N6Nb5Ta (space group Cm, no. 8), ε_biax = +1.5% in the (001) plane
functional: LDA
electronic DOS in a window of about ±0.4 eV centered on the Fermi energy: 0.215 states/eV per atom

CoPd (space group R-3m, no. 166)
functional: revTPSS
remark: not the ground state
electronic DOS in a window of about ±0.4 eV centered on the Fermi energy: 1.464 states/eV per atom
largest on-site spin moment: 1.908 Bohr magnetons
observed: CoPd (phase not stated): ordered moment = 2 μB (for Co, neutron diffraction)

HfN6Nb5 (space group R32, no. 155)
functional: LDA
electronic DOS in a window of about ±0.4 eV centered on the Fermi energy: 0.273 states/eV per atom

CGe6Si5 (space group P3m1, no. 156), ε_biax = -2.4% in the (11-20) plane
functional: PBE
electronic DOS in a window of about ±0.4 eV centered on the Fermi energy: 0.084 states/eV per atom

N2NbZr (space group Pmma, no. 51)
functional: PBE
electronic DOS in a window of about ±0.4 eV centered on the Fermi energy: 0.403 states/eV per atom

CrGa4 (space group C2/m), -2% biaxial strain in the (001) plane
functional: LDA
electronic DOS in a window of about ±0.4 eV centered on the Fermi energy: 0.490 states/eV per atom
largest on-site spin moment: 2.753 Bohr magnetons

Zr2HfCN2 (space group P3m1)
functional: r2SCAN
electronic DOS in a window of about ±0.4 eV centered on the Fermi energy: 0.273 states/eV per atom

Ge4Ni3Pd (space group P21/m, no. 11)
functional: WC
electronic DOS in a window of about ±0.4 eV centered on the Fermi energy: 0.338 states/eV per atom

TiRuWN3 (space group Pm)
functional: PBEsol
electronic DOS in a window of about ±0.4 eV centered on the Fermi energy: 0.443 states/eV per atom

AuCo2Cu3Sn6 (space group P312, no. 149), uniaxial strain ε = +2.4% along [11-20]
functional: PBEsol
electronic DOS in a window of about ±0.4 eV centered on the Fermi energy: 0.527 states/eV per atom
stress along the uniaxial loading direction (positive for tension): 2.401 GPa

O4Pd2Si (space group Fd-3m, no. 227)
functional: WC
electronic DOS in a window of about ±0.4 eV centered on the Fermi energy: 1.037 states/eV per atom

spinel CrCuS4Ti (space group Imma, no. 74), ε_biax = +0.5% in the (100) plane
functional: PBEsol
electronic DOS in a window of about ±0.4 eV centered on the Fermi energy: 0.320 states/eV per atom
degree of spin polarisation around E_F: 30.88 %
largest on-site spin moment: 2.672 Bohr magnetons
strain energy per atom: 0.348 meV per atom
⟨σ_∥⟩ (tension positive): 0.850 GPa

CoZnSe2 (space group Cm)
functional: PBEsol
remark: doubtful
electronic DOS in a window of about ±0.4 eV centered on the Fermi energy: 0.622 states/eV per atom

C2CrTi (space group Fd-3m, no. 227)
functional: r2SCAN
electronic DOS in a window of about ±0.4 eV centered on the Fermi energy: 0.414 states/eV per atom
degree of spin polarisation around E_F: 58.43 %
largest on-site spin moment: 1.823 Bohr magnetons

Mo2Te8TiW (space group Pmm2, no. 25), ε_biax = +1.5% in the (010) plane
functional: PBE
electronic DOS in a window of about ±0.4 eV centered on the Fermi energy: 0.389 states/eV per atom

MoNbS8Sn2 (space group Pmm2, no. 25)
functional: LDA
electronic DOS in a window of about ±0.4 eV centered on the Fermi energy: 0.446 states/eV per atom